Simulation summary

## SiO2 (α-quartz) + 1 F + 2 Ge + 2 O − 2 Si (net charge −1, structure no. 424446)
PBEsol results
energy relative to the initial configuration: -2.49 eV

## Si: the Si(001) surface with 1 Cl and 2 Ge added, structure 68d152
DFT-r2SCAN results
energy relative to the initial configuration: -1.53 eV

## HfO2: polar orthorhombic HfO2 with 3 O removed, in charge state +2, structure 8364a6
PBEsol results
energy relative to the initial configuration: 0.49 eV